Computed values

At the rev-vdW-DF2 level, the band of the O-H stretch of hydrogen-bonded OH bonded to Si (4 modes per cell) at the reacting site before the step O-H* + Hf(NMe2)4 → O-Hf(NMe2)3* + HNMe2 on β-Si₃N₄(0001) surface terminated with 6.0 OH and 6.0 NH per nm² (1.5 nm² supercell) (remark: such values missed their lab check in r2SCAN+rVV10) shows an intensity-weighted mean harmonic frequency of 3443 cm-1.